Calculated properties

compound & symmetry & system & theory & enthalpy difference with respect to the P4/nmm structure [meV/atom] \\
\hline
BaAu$_{2}$Al$_{2}$ & No. 12 & under 0.5 GPa pressure & PET-MAD-S 1.6 (machine-learned potential) & 40.05 \\